Simulation summary

Compound	Space group	System	Method	Remark	Formation energy E_f [eV]
NbHf4C2N3	I4mm	neutral carbon vacancy (V_C) (next to 2 Hf and 4 Nb), 50-atom simulation cell, with respect to the elemental phases	r2SCAN+SOC	doubtful: it includes the strain energy of another functional's geometry	0.9
BeAs2	P2_1/c	neutral interstitial arsenic (As_i), arsenic-rich, 48 atoms/cell	DFT-LDA	doubtful: it includes the strain energy of another functional's geometry	2.3